Calculated properties

[r2SCAN+rVV10+SOC] Cd2SbAsS4Br2 (Cm) (remark: doubtful: the cell and its end members may not have kept one structure): ΔE_mix vs. C2/m CdAsS2Br and C2/m CdSbS2Br = 3.113 meV per atom